Calculations on chalcopyrite GaLiSe2 with PET-OMat-S+D3(BJ) (machine-learned potential) yield a lowest zone-centre optic mode frequency (negative when imaginary) of 70.01 cm^-1.

With r2SCAN, we obtain for MgAg2SnS4 in P-42m (-2% biaxial strain in the (001) plane) a volume of 24 Å³ per atom.